We ran HISS on a regular O atom (as a self-trapping site) near the interface of amorphous HfO2 on amorphous InGaZn4O7 (site with 1 Ga, 1 In and 1 Zn neighbors in amorphous InGaZn4O7, 2.3 Å away from interface 1) (remark: one site in one model; shallow levels aren't counted) and found that its stable charge across the gap of amorphous InGaZn4O7 is 0.00 e.